Computed values

At the PET-OMAD-S (machine-learned potential) level, AgCuMo8 (P-1, No. 2) shows a shear modulus (VRH average) of 71.75 GPa, an E_VRH of 194.8 GPa, a highest Gamma-point phonon wavenumber of the calculated cell of 244.9 cm⁻¹, a mixing energy relative to Mo4Ag and Mo4Cu in the I4/m structure of 11.12 meV/atom, a ν_VRH of 0.358 and an isotropic aggregate VP of 5.613 km/s.

According to MACE-MPA-0 (machine-learned potential), AuKRbAs (Ama2, No. 40) has a shear modulus (VRH average) of 7.70 GPa, an E_VRH of 20.51 GPa, a ΔE relative to P21/m of 2.16 meV/atom, a ν_VRH of 0.332, an isotropic aggregate VP of 2.456 km/s and a S-wave velocity of the polycrystalline material of 1.231 km/s.

According to PET-OMat-S (machine-learned potential), TaMoRhPt (Pmmm) has a shear modulus (VRH average) of 115.9 GPa, an E_VRH of 299.9 GPa, a ν_VRH of 0.294, an isotropic aggregate VP of 5.086 km/s, a S-wave velocity of the polycrystalline material of 2.748 km/s and a Debye temperature from elastic wave velocities of 365.9 K.

According to vdW-DF2, ZrLuSbO6 (P312, No. 149) has a shear modulus (VRH average) of 70.60 GPa, an E_VRH of 180.6 GPa, an elastic tensor component C11 of 264.3 GPa, an elastic tensor component C12 of 116.6 GPa and an elastic tensor component C13 of 90.27 GPa.

At the DFT-PBEsol level, Ga3P2As (Pmn21, No. 31) shows a shear modulus (VRH average) of 49.75 GPa, an E_VRH of 123.5 GPa, a ν_VRH of 0.241, an empirical Vickers hardness estimate of 7.513 GPa and an isotropic aggregate VP of 5.644 km/s.

According to MACE-MPA-0 (machine-learned potential), MgScGa2 (P4/mmm) has a shear modulus (VRH average) of 44.48 GPa, an E_VRH of 109.8 GPa, an elastic tensor component C11 of 112.6 GPa, an elastic tensor component C12 of 29.48 GPa, an elastic tensor component C13 of 56.60 GPa and an elastic tensor component C33 of 113.9 GPa.

According to PET-OMat-S (machine-learned potential), TiAg4Te2S2 (C2, No. 5) has a shear modulus (VRH average) of 14.39 GPa, an E_VRH of 38.37 GPa, a highest Gamma-point phonon wavenumber of the calculated cell of 362.7 cm⁻¹, a mixing energy relative to Ag4TiTe4 and Ag4TiS4 in the I-42m structure of 0.406 meV/atom, a ν_VRH of 0.333 and an isotropic aggregate VP of 3.190 km/s.

At the DFT (LDA) level, TlKRb2I4 (P2/m, No. 10) shows a shear modulus (VRH average) of 6.86 GPa, an E_VRH of 18.11 GPa, a ν_VRH of 0.321, an isotropic aggregate VP of 2.384 km/s and a S-wave velocity of the polycrystalline material of 1.225 km/s.